First-principles data

CHGNet 0.3.0 (machine-learned potential) predicts that YGe$_{3}$ [#63] (-2% uniaxial strain along [010]) has a lowest optical phonon at the zone centre (negative if imaginary) of -26.36 cm⁻¹.
r²SCAN predicts that Cu$_{2}$SnSb [#166] (on the lattice of Au2SnSb) has a lowest optical phonon at the zone centre (negative if imaginary) of 27.21 cm⁻¹.
MACE-MPA-0 (machine-learned potential) gives Ti$_{3}$Ir$_{2}$NiAl$_{3}$ [#189] (+1.5% biaxial strain in the (0001) plane) a lowest optical phonon at the zone centre (negative if imaginary) of 63.47 cm⁻¹.
r²SCAN gives CsAlBiH [#156] a lowest optical phonon at the zone centre (negative if imaginary) of 57.42 cm⁻¹.
GGA-PBEsol predicts that LiSr$_{2}$AgP$_{2}$ [#187] has a lowest optical phonon at the zone centre (negative if imaginary) of 90.14 cm⁻¹.
r²SCAN gives Mg$_{2}$HgZn$_{2}$Se$_{5}$ [#160] (+3% uniaxial strain along [11-20]) a lowest optical phonon at the zone centre (negative if imaginary) of 20.46 cm⁻¹.
GAM predicts that Rh3Ir [Pm-3m] (+3% uniaxial strain along [001], other dimensions held) has a lowest optical phonon at the zone centre (negative if imaginary) of 153.6 cm⁻¹.
SevenNet-0 (machine-learned potential) gives LaY4Cu [P4/mmm] a lowest optical phonon at the zone centre (negative if imaginary) of 28.17 cm⁻¹.